DFT results

[r2SCAN] amorphous In-Zn mixed oxide with a molar In-to-Zn ratio of 1:5, Zn atom (bonded to 4 O; 3.82 Å from the defect) at an O vacancy (charge 0; the missing O was bonded to 4 Zn; nearest metals Zn at 1.6 Å, Zn at 1.8 Å, Zn at 1.8 Å, Zn at 2.2 Å and Zn at 2.7 Å) (remark: not checked against measurements; a learned potential made the glass; it may ionize in a larger cell; with the core hole its sign may differ): initial-state ΔBE(Zn 1s) vs. the Zn mean in the defect-free film = -0.17 eV, defect-induced initial-state shift in the Zn 1s binding energy of the same atom = -0.06 eV